Q: What does DFT-r2SCAN give for NdAlO3 (space group R-3c) (remark: 4f moments left out)?
A: The net magnetic moment μ is 0.00 μB/atom.

Task: estimate the DFT-r2SCAN result for V4SeS3 (space group P63/mmc).
Answer: net magnetic moment μ 0.00 μB/atom

Task: estimate the DFT-r2SCAN result for LiOsWO6 (space group R3).
Answer: net magnetic moment μ 0.00 μB/atom

Task: estimate the r²SCAN+rVV10 result for Li2PbBr4 (space group P4/mmm).
Answer: net magnetic moment μ 0.00 μB/atom

Q: What does DFT-r2SCAN give for GdHO (space group F-43m)?
A: The net magnetic moment μ is 0.00 μB/atom.

Task: estimate the DFT-r2SCAN result for TlCuHg2Te4 (space group I-42m).
Answer: net magnetic moment μ 0.00 μB/atom

Q: What does r²SCAN+rVV10 give for Rb2ReI2Cl4 (space group I4/m)?
A: The net magnetic moment μ is 0.00 μB/atom.

Task: estimate the DFT-HSE06 result for Rb2BaAs2 (space group R3m).
Answer: net magnetic moment μ 0.00 μB/atom

Q: What does r²SCANh give for Ca2YSbO6 (space group C2/m)?
A: The net magnetic moment μ is 0.00 μB/atom.

Task: estimate the DFT-r2SCAN result for ThTiO4 (space group I41/a).
Answer: net magnetic moment μ 0.00 μB/atom

Q: What does r²SCAN+rVV10 give for KPdI3 (space group Cmmm)?
A: The net magnetic moment μ is 0.00 μB/atom.

Q: What does r²SCAN+rVV10 give for NaTlGa2S4 (space group P4/mcc)?
A: The net magnetic moment μ is 0.00 μB/atom.

Task: estimate the DFT-PBE result for Cs2ZrSe3 (space group Cmcm).
Answer: net magnetic moment μ 0.00 μB/atom

Q: What does DFT-PBE give for Li2MnF6 (space group P42/mnm)?
A: The net magnetic moment μ is 0.33 μB/atom.

Task: estimate the DFT-r2SCAN result for NaCr5Se8 (space group C2/m).
Answer: net magnetic moment μ 1.07 μB/atom

Task: estimate the r²SCAN+U result for Tl2CuNiCl6 (space group P4/mmm).
Answer: net magnetic moment μ 0.00 μB/atom